Calculated properties

[r2SCAN+rVV10] bare Mo(110), surface Mo atom (bonded to 10 Mo, and to F and S of the adsorbate; level with the adsorbate-free surface's top heavy atom; one of 3 alike) beside reacted SF6 (split into S (on Mo) and 6 × F (on Mo)), coverage 0.89 per nm² (remark: other products may be lower): shortest bond length Mo-Mo = 2.64 Å, longest bond length Mo-Mo = 3.17 Å, bond length Mo-F (to the adsorbate) = 2.16 Å, bond length Mo-S (to the adsorbate) = 2.81 Å
[r2SCAN with semicore states] amorphous InZnO_x (In/Zn = 1/1), In atom (bonded to 5 O at 2.01 to 2.38 Å), melt-quench model no. 2, without defects (remark: such values missed their lab check, which had only other elements; a learned potential made the glass): quadrupole coupling C_Q of ¹¹⁵In = -399 MHz
[detailed balance with unit sticking on rev-vdW-DF2] SiCl2F2 adsorbed on Si-terminated PtSi(011) (axes b < a < c) (remark: this method missed its lab check on binding energies): log10 of the desorption rate constant in s⁻¹ (200 °C) = 13.2, log10 of the desorption rate constant in s⁻¹ (300 °C) = 13.6, log10 of the desorption rate constant in s⁻¹ (400 °C) = 13.8
[RPBE] Ta at the symmetric [1-100] tilt grain boundary with (11-24) boundary plane in hcp Ru, area per solute atom of 0.65 nm² (remark: the same calculation in r2SCAN missed its lab check): segregation energy from a substitutional site in bulk Ru (negative if bound) (most stable site) = -0.42 eV
[r2SCAN] a-HfO2/a-SiO2 capacitor with TiN(001) top and bottom electrodes and an extra 1.7 O atoms per nm², O atom (bonded to 1 Ti at 1.96 Å and 2 Hf at 2.00 to 2.13 Å; 2.7 Å from the defect's centre; 1.9 Å into the amorphous HfO2 from the electrode's outer plane) at interstitial F (1.8 Å into the amorphous HfO2 from the electrode's outer plane) in a stack (remark: one small model of the interface; includes a wider rearrangement of the stack): Bader charge of O (ground state) = -1.28 e, gain of electrons on the atom with a core hole (in the bands within about 1 eV of the Fermi level) = -0.01
[HSE06 on r2SCAN+rVV10 geometries] freestanding anatase-phase (I41/amd) TiO2 nanosheet with (112) faces and 2 cation layers, unpassivated (remark: not checked against measurements; the film left that phase as it relaxed, and what it became depends on the search; the k-mesh can miss a band edge): ionisation energy (mean of both faces) = 9.39 eV, electron affinity (mean of both faces) = 4.17 eV, computed band gap (counting any surface states) = 5.2 eV
[rev-vdW-DF2] V on Al(111) in pseudomorphic registry (remark: the same calculation in r2SCAN+rVV10 missed its lab check on wetting): energy per atom to add monolayer 1 from the unstrained bulk metal (negative if it wets) = 1.03 eV, energy per atom to add monolayer 2 from the unstrained bulk metal = -0.22 eV, energy per atom to add monolayer 3 from the unstrained bulk metal = 0.14 eV, change in surface energy from the first monolayer, against the bulk metal = 2.33 J/m², energy per atom to bury the first monolayer under the substrate's top layer = -1.13 eV
[ωB97X-D3(BJ)] gaseous AuCl(PF3), name: chloro(trifluorophosphine)gold: Au-Cl distance = 2.251 Å, Au-P distance = 2.174 Å, Cl-Au-P angle = 180 degrees
[r2SCAN+rVV10] clean GaN(0001) surface with gallium adatoms in a (2×2) arrangement, neutral In atom on Ga's site, lateral cell area of 1.05 nm²: mean length of the In atom's bonds to the host (in an adatom's place) = 2.64 Å, mean length of the In atom's bonds to the host (in the top atomic layer (a site that bears an adatom)) = 2.34 Å, mean length of the In atom's bonds to the host (in the top atomic layer (a threefold site)) = 2.16 Å, mean length of the In atom's bonds to the host (in the third atomic layer) = 2.13 Å, mean length of the In atom's bonds to the host (in the fifth atomic layer) = 2.12 Å
[LDA] monoclinic P21/c ZrO2 co-doped with Mg (3.12%) and Mo (3.12%) on the cation sublattice, fully relaxed, single Zr30MgMoO64 SQS (remark: not checked against measurements): mean optical permittivity = 5.41
[r2SCAN] single interstitial La atom in a-W2N, starting positions at the largest voids, after relaxation, mean over sites (remark: this method missed its lab check; a learned potential made the glass; other atoms move most in some hops; single hops understate the barrier to diffusion): barrier of the easiest single hop = 3.36 eV, solution energy at the easiest hop's saddle (against bulk La) = 1.91 eV
[ωB97M-V//ωB97X-D3(BJ)] gas-phase dissociation GaH2(OtBu)⁻ → GaH2 + OtBu⁻ (remark: not checked against measurements): dissociation energy at 0 K = 2.48 eV